Calculated properties

Cd5 S1 Se3 Te2 Zn1 (Pm, no. 6) was studied in r²SCAN, where its reciprocal of the direction-averaged inverse hole effective mass equals 0.248 m0. Cd4ZnS5 (Imm2) was studied in PBEsol, where its reciprocal of the direction-averaged inverse hole effective mass equals 0.313 m0, its isotropic shear modulus μ (Hill approximation) equals 19.92 GPa, its E_Hill equals 54.17 GPa, its Poisson's ratio from the Hill-averaged bulk and shear moduli equals 0.360 and its polycrystalline longitudinal sound velocity equals 4.372 km s⁻¹. Within r2SCAN+rVV10, a sheet of Bi2 Mg1 Te4 (R-3m, no. 166) (layer count 2) is found to have a reciprocal of the direction-averaged inverse hole effective mass of 1.515 m0. Cl1 Cs1 F1 (I4/mmm, no. 139) was studied in LDA (remark: doubtful), where its reciprocal of the direction-averaged inverse hole effective mass equals 4.767 m0. InGaAl4P6 (P1) was studied in r2SCAN+D3(BJ), where its reciprocal of the direction-averaged inverse hole effective mass equals 0.325 m0. Al2 As1 P1 (I-42d, no. 122) was studied in PBEsol, where its reciprocal of the direction-averaged inverse hole effective mass equals 0.289 m0, its isotropic shear modulus μ (Hill approximation) equals 42.51 GPa, its E_Hill equals 108.2 GPa, its elastic stiffness constant C11 equals 117.6 GPa, its elastic stiffness constant C12 equals 60.19 GPa and its elastic stiffness constant C13 equals 60.39 GPa. Ag1 I6 Na1 Te1 (R3, no. 146) was studied in r2SCAN+D3(BJ) (remark: doubtful), where its reciprocal of the direction-averaged inverse hole effective mass equals 1.487 m0. Rb2ScSbTe4 (P2/m) was studied in LDA (remark: doubtful), where its reciprocal of the direction-averaged inverse hole effective mass equals 0.428 m0.